Computed values

According to r2SCAN+rVV10 and HSE06, U(BH₄)₄ in #63 (remark: has imaginary modes) has a clamped-ion dielectric permittivity ε(∞) of 3.21, a RI of 1.79, a Δn of 0.041, a sub-gap reflectivity R of 0.080, an electronic part of the polarisability (αel) of 18.0 Å³ per formula unit and a largest ωLO among the polar modes of 2644 cm-1.

At the HSE06 level, AgMgF6 in P-1 shows a clamped-ion dielectric permittivity ε(∞) of 3.31, a RI of 1.82, a Δn of 0.247, a sub-gap reflectivity R of 0.084 and an electronic part of the polarisability (αel) of 10.3 Å³ per formula unit.